| Formula | Space group | Case | Method | Remark | Result |
|---|---|---|---|---|---|
| K2PbSnICl5 | Pmmm | - | LDA | - | hole mass (harmonic mean over directions) 0.122 m_e |
| KBiTi2O6 | Fm-3m | at 4 GPa | PBE+SOC | doubtful | hole mass (harmonic mean over directions) 1.479 m_e |
| Al4MgZnO8 | F-43m | +2% biaxial strain in the (111) plane, other dimensions held | PBE | - | hole mass (harmonic mean over directions) 1.013 m_e; energy relative to the unstrained cell 10.34 meV/atom; mean in-plane stress, positive in tension 8.486 GPa |
| Cs3AgO | P63/mmc | -2% isotropic strain within the (10-10) plane | LDA | doubtful | hole mass (harmonic mean over directions) 5.493 m_e |
| ZnSiO3 | Cm | +1% biaxial strain in the (001) plane | PBE+D4 | doubtful | hole mass (harmonic mean over directions) 1.460 m_e |
| ordered Mg0.5Zn0.5O | R-3m | +3.6% [11-20]/[1-100] shear strain | PBEsol | - | hole mass (harmonic mean over directions) 1.207 m_e |
| ordered Sr0.5Ca0.5SnO3 | P4/mmm | - | PBE | doubtful | hole mass (harmonic mean over directions) 1.044 m_e |
| ordered In0.5Ga0.5Se | P-6m2 | +1.6% isotropic strain within the (0001) plane | r2SCAN+D3(BJ) | - | hole mass (harmonic mean over directions) 0.247 m_e; energy relative to the unstrained cell 4.100 meV/atom; mean in-plane stress, positive in tension 1.507 GPa |
| Cd4Si3GeN8 | P1 | on the lattice of Zn4Si3GeN8 | PBEsol | - | hole mass (harmonic mean over directions) 1.017 m_e |
| ordered AlP0.5As0.5 | P3m1 | +1.2% [0001]/[1-100] shear strain | GLLB-SC | - | hole mass (harmonic mean over directions) 0.411 m_e |
| Ba2BiNbO6 | Amm2 | - | PBE | doubtful | hole mass (harmonic mean over directions) 0.310 m_e |
| tetragonal SnTiO3 | P4mm | - | WC | - | hole mass (harmonic mean over directions) 0.452 m_e |
| Ge2Sc2S2Te3 | Cm | - | PBE | doubtful | hole mass (harmonic mean over directions) 0.398 m_e |
| GaSc2N3 | P3m1 | - | LDA | doubtful | hole mass (harmonic mean over directions) 2.586 m_e |
| PbGe4Se3Te2 | R3m | -1.2% isotropic strain within the (0001) plane | r²SCAN | - | hole mass (harmonic mean over directions) 0.269 m_e; energy relative to the unstrained cell 2.048 meV/atom; mean in-plane stress, positive in tension -1.000 GPa |
| Ca2BiTaO6 | Pmm2 | - | LDA | - | hole mass (harmonic mean over directions) 1.220 m_e |
| Rb2LiRhBr6 | P-3m1 | - | PBEsol | doubtful | hole mass (harmonic mean over directions) 2.355 m_e |
| MgLaLuO4 | I4mm | - | PBEsol | doubtful | hole mass (harmonic mean over directions) 2.126 m_e |
| InGaAlP3 | Imm2 | (001) plane strained biaxially by +3%, remaining dimensions unchanged | LDA | - | hole mass (harmonic mean over directions) 0.171 m_e |
| ordered In0.5Al0.5P | R3m | -2.4% [11-20] uniaxial strain | r2SCAN+rVV10 | - | hole mass (harmonic mean over directions) 0.298 m_e; energy relative to the unstrained cell 4.706 meV/atom; uniaxial stress, positive in tension -2.768 GPa |
| LaLuV2O8 | I-4m2 | - | PBE | doubtful | hole mass (harmonic mean over directions) 4.567 m_e |
| W2TeO9 | Cmmm | -1.2% [100] uniaxial strain | PBE | doubtful | hole mass (harmonic mean over directions) 1.730 m_e |
| BrF3 | Cmc21 | - | SCAN | - | hole mass (harmonic mean over directions) 1.946 m_e |
| Rb3TiF7 | P4/mbm | - | PBE | doubtful: the differences between the cells may be largely numerical noise or rounding | hole mass (harmonic mean over directions) 5.001 m_e |
| CrOBr | - | 2D sheet, isotropic in-plane strain of +1.5% | PBEsol | - | hole mass (harmonic mean over directions) 0.544 m_e; largest spin moment on one atom 2.425 μB; energy relative to the unstrained cell 5.129 meV/atom; mean in-plane stress, positive in tension 2.579 N/m |
| α-TiNBr | - | - | LDA+U | doubtful | hole mass (harmonic mean over directions) 0.376 m_e |
| ordered Hf0.25Zr0.75O2 | Cmmm | - | PBEsol | doubtful | hole mass (harmonic mean over directions) 0.700 m_e |
| HfSnO4 | Pmma | -3% isotropic strain within the (100) plane | r2SCAN+D3(BJ)-ATM | - | hole mass (harmonic mean over directions) 3.718 m_e; energy relative to the unstrained cell 27.32 meV/atom; mean in-plane stress, positive in tension -7.472 GPa |
| cubic BaTiO3 | Pm-3m | +3% biaxial strain in the (001) plane, other dimensions held | PBE | doubtful | hole mass (harmonic mean over directions) 1.248 m_e |
| ordered CdSe0.2Te0.8 | I-4 | - | PBEsol | - | hole mass (harmonic mean over directions) 0.134 m_e |
| ordered W0.75Mo0.25S0.5Se1.5 | P3m1 | - | rev-vdW-DF2 | - | hole mass (harmonic mean over directions) 0.976 m_e |
| ordered W0.5Mo0.5SeTe | P-6m2 | - | rVV10 | doubtful | hole mass (harmonic mean over directions) 0.857 m_e |